Simulation summary

Calculations on one Ne atom in amorphous Ga2O3 (at one cell's bottleneck, in a ring of 5 Ga and 5 O atoms, centred 1.52 Å from the nearest atom of the undisturbed glass, closest contact Ne to O 2.22 Å) with transition-state theory on r2SCAN+rVV10 (remark: not checked against measurements; a learned potential made the glass; bonds of the glass change; uncertain by an order of magnitude or more; a real film may be far more permeable) yield a log10 of the permeability in mol/(m s Pa) (that cell's, dilute gas, 25 °C) of -53.5, a log10 of the permeability in mol/(m s Pa) (that cell's, dilute gas, 200 °C) of -39.0 and a log10 of the permeability in mol/(m s Pa) (that cell's, dilute gas, 400 °C) of -31.6.

Calculations on diffusion of the pair of substitutional Ge and a vacancy on Al sites along the coincidence interface of Al3Sc(111) with O-terminated α-quartz SiO2(0001) (matched at 3:4 surface cells, rotated by 30°, SiO2 strained by 1.7% and 1.7%) with r²SCAN (remark: this method missed its lab check; an idealized interface; a lower structure may exist) yield a segregation energy from the same defect in bulk Al3Sc (negative if bound) of -2.21 eV.

Calculations on vacancy-assisted Ag migration in Ni3Si (trinickel silicide) (space group No. 221) (replacing nickel, with a nickel-site vacancy as its partner) with PBEsol on r2SCAN geometries (remark: not checked against measurements; an upper bound; activation energies built on it missed their lab check) yield a migration barrier (in all three dimensions) of 1.26 eV and a top of the highest hop in which the guest moves (above the lowest guest-vacancy pair) of 0.53 eV.

With a mean-field microkinetic model on rev-vdW-DF2 (worse than guessing on published processes), we obtain for thermal ALD of NiAl onto the (110) surface of NiAl, Al/Ni-terminated, from bis(ethylcyclopentadienyl)nickel(II) and then AlH(CH3)2 (doses: 10 Pa for 2 s then 100 Pa for 10 s, with 5 s purges) (remark: this model missed its lab check; growth from the precursor alone may be false; the model has no sink for the precursor's carbon, so any that stays limits growth; saturation is unsure, as dense layers rebuild the surface; the cycles deposit an excess of the co-reactant's metal, with solid C favoured; the co-reactant alone keeps depositing its own metal; not yet steady) a net Al growth per cycle (300 °C) of 8.9 atoms/nm².